Calculated properties

At the LAK on r2SCAN geometries level, an H atom (of a hydroxyl; nearest O at 0.976 and 2.00 Å; its O has Zn at 2.08 Å (which has 4 O), In at 2.21 Å (6 O), In at 2.47 Å (6 O)) at an O vacancy holding two H (charge +2; as one H on metal and a hydroxyl; the missing O was bonded to 1 In, 1 Ga and 1 Zn; nearest metals Ga at 1.6 Å, Zn at 2.0 Å, Zn at 3.0 Å, In at 3.0 Å and In at 3.6 Å) in low-density a-InGaZnO4 model with ρ = 5.24 g·cm⁻³ (remark: such values missed their lab check, which had only other elements; a learned potential made the glass) shows a quadrupole coupling C_Q of ²H of 0.266 MHz and a field-gradient asymmetry η of 0.05.